The initial uptake of trimethylaluminium after the inhibitor acetic acid (100 Pa; a layer with a one-molecule gap in each cell wherever it stays) on clean Cu(111) surface versus an a-SiO2 surface with 4.1 OH groups per nm² (precursor at 10 Pa) was studied in transition-state theory on r2SCAN+rVV10 (no better than guessing on published processes) (remark: this method missed its lab check on sticking probabilities; first steps on ideal surfaces, not a film's selectivity; one patch of a glass that a learned potential made; the slab has a lower form; this approach missed its lab check on selectivity; uptake on Cu(111) is rough; uptake on SiO2 may be too low), where its log10 of the uptake rate ratio of Cu(111) to SiO2 at 150 °C equals 0.3 and its log10 of the uptake rate ratio of Cu(111) to SiO2 at 250 °C equals 0.6.